Calculated properties

| Compound | System | Theory | Remark | Energy of the proposed path's top relative to the gas-phase reactant [eV] |
|---|---|---|---|---|
| reaction Ru(cymene)(chd)* → Ru(cyclo[CH2CHCHCHCHCH])(cymene)* + H* on Ru(10-15) precovered with 11.8 H per nm² | 1.69 nm² cell, chd: 1,3-cyclohexadiene, cymene: p-cymene | rev-vdW-DF2 | this method missed its lab check on clean surfaces' barriers; no saddle, as the path falls straight to the products | -3.42 |
| the reaction Ta(CH3)3Cl2* → Ta(CH3)3Cl* + Cl* on Si-terminated TaSi2(10-12) precovered with 7.9 Cl per nm² | 1.53 nm² cell | RPBE//rev-vdW-DF2 | the layer has a lower arrangement that the search missed; the surface itself rearranges; counts from the reactant's rearranged layer; the top may be too high, as its layer is in a higher form than the reactant's; may include a further rebuilding of the surface; no saddle was found on the path | 2.13 |